Simulation summary

* TaNbRuRh (I-4m2): r²SCAN ρλ product along the least favorable axis 6.82 ×10⁻¹⁶ Ω m²
* Y6Rh5Zn (Immm): r²SCAN ρλ product along the least favorable axis 15.1 ×10⁻¹⁶ Ω m²
* TiPdP (P-62m): r²SCAN ρλ product along the least favorable axis 36.6 ×10⁻¹⁶ Ω m², spin polarization of the current 19 %
* Ta4AlGe (P4/mcc): r²SCAN ρλ product along the least favorable axis 29.8 ×10⁻¹⁶ Ω m²